Simulation summary

Calculations on tetragonal SnK2O2F2 [I4/mmm] with an optimally tuned hybrid (PBE-based) yield a tuned share of exact exchange at short range of 27.3 % and a spread of the Wannier function that it's tuned on of 1.03 Å².
Calculations on orthorhombic SnO [Pmn2_1] with DFT (r2SCAN) yield an electronic permittivity by r2SCAN of 6.33.
Calculations on tetragonal LiNa4Te3 [I4/mcm] with hybrid DFT (HSE06) yield a calculated band gap of 0.0 eV.
Calculations on hexagonal FeCl3 [P-62c] with r2SCAN+rVV10 yield a net magnetic moment of 0.0 μB/atom.
Calculations on tetragonal In6AuPd2Rh2 [P4/mmm] with DFT (PBE) yield a bulk modulus of 100 GPa.
With DFT (PBE), we obtain for monoclinic Eu2O2Br [C2/m] a net magnetic moment of 2.6 μB/atom.
With DFT (r2SCAN), we obtain for YPtGa [Pnma] a density of 10.07 g/cm³, an energy above competing phases of -76 meV/atom, a cohesive energy of 5.42 eV/atom and a states at Fermi level of 0.52 per eV per atom.
Calculations on orthorhombic Te2SO7 [Pmn2_1] with DFT (r2SCAN) yield a formation energy of -1.2 eV/atom.